monoclinic ZrO2 (P21/c), Ga on Zr's site next to Hf on Zr's site, charge 0, spin 1/2, about C1 symmetry, nucleus: O with 3 Zr at 2.03 to 2.18 Å, 2.93 Å from the atom with the most spin | r2SCAN on HSE06 geometries (remark: a lower, rearranged state exists) | ¹⁷O NQCC -1.05 MHz | spin density integrated over the atom's Voronoi cell 0.034 electrons